Simulation summary

elementary step HCOOH* + O* → HCOO* + OH* on Ru(10$\bar{1}$1) | rev-vdW-DF2 (remark: this method missed its lab check) | E$_{act}$ vs. separately adsorbed reactants: 0.16 eV
the reaction MoH2* + H* → MoH* + H2* on Mo(321) | r2SCAN+rVV10//rev-vdW-DF2 (remark: the same calculation in rev-vdW-DF2 missed its lab check; only an estimate, as no saddle converged) | E$_{act}$ vs. separately adsorbed reactants: 1.28 eV